Mg2AsN3 in Cmc21, electrons by HSE06 + spin-orbit coupling → 900 K Seebeck coefficient when doped to 1e+18 carriers per cubic centimeter -478 μV/K, 900 K Seebeck coefficient when doped to 1e+19 carriers per cubic centimeter -284 μV/K, 900 K Seebeck coefficient when doped to 1e+20 carriers per cubic centimeter -115 μV/K
AgScTe2 in P-3m1, holes by r2SCAN + spin-orbit coupling (remark: The undoped crystal's own electrons and holes change the coefficient by 10 μV/K or more up to 10¹⁸ per cm³ at 300 K, up to 10¹⁹ at 600 K and up to 10²⁰ at 900 K, and the second set's often at heavier doping and lower temperature too. Those values hang on the gap, and on giving electrons and holes the same relaxation time. r2SCAN usually makes a gap too narrow. HSE06 gives these bands a gap of 0.52 eV) → 900 K Seebeck coefficient when doped to 1e+18 carriers per cubic centimeter 33 μV/K, 900 K Seebeck coefficient when doped to 1e+19 carriers per cubic centimeter 68 μV/K, 900 K Seebeck coefficient when doped to 1e+20 carriers per cubic centimeter 142 μV/K
β-zirconium monosilicide, electrons by r2SCAN + spin-orbit coupling (remark: The undoped crystal's own electrons and holes change the coefficient by 10 μV/K or more up to 10²¹ per cm³ at 300 K, up to 10²¹ at 600 K and up to 10²¹ at 900 K, and the second set's often at heavier doping and lower temperature too. Those values hang on the overlap, and on giving electrons and holes the same relaxation time. HSE06 gives these bands no gap) → 900 K Seebeck coefficient when doped to 1e+18 carriers per cubic centimeter -32 μV/K, 900 K Seebeck coefficient when doped to 1e+19 carriers per cubic centimeter -32 μV/K, 900 K Seebeck coefficient when doped to 1e+20 carriers per cubic centimeter -32 μV/K, 900 K Seebeck coefficient when doped to 1e+21 carriers per cubic centimeter -32 μV/K
BiTeCl (bismuth tellurochloride) in P63mc, No. 186, electrons by r2SCAN + spin-orbit coupling (remark: The undoped crystal's own electrons and holes change the coefficient by 10 μV/K or more up to 10¹⁸ per cm³ at 900 K, and the second set's often at heavier doping and lower temperature too. Those values hang on the gap, and on giving electrons and holes the same relaxation time. r2SCAN usually makes a gap too narrow. HSE06 gives these bands a gap of 0.78 eV) → 900 K Seebeck coefficient when doped to 1e+18 carriers per cubic centimeter -343 μV/K, 900 K Seebeck coefficient when doped to 1e+19 carriers per cubic centimeter -301 μV/K, 900 K Seebeck coefficient when doped to 1e+20 carriers per cubic centimeter -141 μV/K
Cs2HgO2 in I4/mmm, No. 139, holes by r2SCAN + spin-orbit coupling → 900 K Seebeck coefficient when doped to 1e+18 carriers per cubic centimeter 829 μV/K, 900 K Seebeck coefficient when doped to 1e+19 carriers per cubic centimeter 631 μV/K, 900 K Seebeck coefficient when doped to 1e+20 carriers per cubic centimeter 432 μV/K, 900 K Seebeck coefficient when doped to 1e+21 carriers per cubic centimeter 235 μV/K
ZnMo2O7 in P21, No. 4, electrons by HSE06 + spin-orbit coupling → 900 K Seebeck coefficient when doped to 1e+18 carriers per cubic centimeter -814 μV/K, 900 K Seebeck coefficient when doped to 1e+19 carriers per cubic centimeter -616 μV/K, 900 K Seebeck coefficient when doped to 1e+20 carriers per cubic centimeter -417 μV/K, 900 K Seebeck coefficient when doped to 1e+21 carriers per cubic centimeter -218 μV/K
BiAsO4 in I41/a, holes by HSE06 + spin-orbit coupling → 900 K Seebeck coefficient when doped to 1e+18 carriers per cubic centimeter 775 μV/K, 900 K Seebeck coefficient when doped to 1e+19 carriers per cubic centimeter 577 μV/K, 900 K Seebeck coefficient when doped to 1e+20 carriers per cubic centimeter 379 μV/K, 900 K Seebeck coefficient when doped to 1e+21 carriers per cubic centimeter 188 μV/K
Ag2PbO2 in C2/c, holes by HSE06 + spin-orbit coupling → 900 K Seebeck coefficient when doped to 1e+18 carriers per cubic centimeter 755 μV/K, 900 K Seebeck coefficient when doped to 1e+19 carriers per cubic centimeter 557 μV/K, 900 K Seebeck coefficient when doped to 1e+20 carriers per cubic centimeter 360 μV/K, 900 K Seebeck coefficient when doped to 1e+21 carriers per cubic centimeter 169 μV/K
SrGa2S4 (strontium thiogallate) in Cccm, No. 66, electrons by HSE06 + spin-orbit coupling → 900 K Seebeck coefficient when doped to 1e+18 carriers per cubic centimeter -606 μV/K, 900 K Seebeck coefficient when doped to 1e+19 carriers per cubic centimeter -410 μV/K, 900 K Seebeck coefficient when doped to 1e+20 carriers per cubic centimeter -228 μV/K, 900 K Seebeck coefficient when doped to 1e+21 carriers per cubic centimeter -85 μV/K
Ag2HgGeTe2Se2 in C2, No. 5, electrons by HSE06 + spin-orbit coupling → 900 K Seebeck coefficient when doped to 1e+18 carriers per cubic centimeter -252 μV/K, 900 K Seebeck coefficient when doped to 1e+19 carriers per cubic centimeter -205 μV/K, 900 K Seebeck coefficient when doped to 1e+20 carriers per cubic centimeter -134 μV/K
dolomite-type BaSn(BO3)2, holes by HSE06 + spin-orbit coupling (remark: The holes are so heavy that they may hop rather than move in bands, which the calculation assumes) → 900 K Seebeck coefficient when doped to 1e+18 carriers per cubic centimeter 867 μV/K, 900 K Seebeck coefficient when doped to 1e+19 carriers per cubic centimeter 668 μV/K, 900 K Seebeck coefficient when doped to 1e+20 carriers per cubic centimeter 470 μV/K, 900 K Seebeck coefficient when doped to 1e+21 carriers per cubic centimeter 270 μV/K
RbNaO in P4/nmm, No. 129, electrons by r2SCAN + spin-orbit coupling → 900 K Seebeck coefficient when doped to 1e+18 carriers per cubic centimeter -501 μV/K, 900 K Seebeck coefficient when doped to 1e+19 carriers per cubic centimeter -305 μV/K, 900 K Seebeck coefficient when doped to 1e+20 carriers per cubic centimeter -131 μV/K